DFT results

pre-reaction complex of the gas-phase insertion CuCl + SiHCl → Cu(SiHCl2), singlet
functional: ωB97X-D3(BJ)
Cu-Cl distance (bond that the reaction breaks): 2.10 Å
Cu-Cl Mayer bond order (bond that the reaction breaks): 0.99
Cu-Si distance (bond that the reaction forms): 2.17 Å
Cu-Si Mayer bond order (bond that the reaction forms): 1.05
Si-Cl distance (bond that the reaction forms): 4.27 Å
Si-Cl Mayer bond order (bond that the reaction forms): 0.07